* Pt(111)/MgTiO3(0001) stack: r2SCAN+rVV10 (remark: this method failed a lab check: a work of adhesion's change between two substrates) work of separation 0.920 J/m², work of adhesion (at most twice the metal's surface energy) 0.919 J/m², contact angle 124 degrees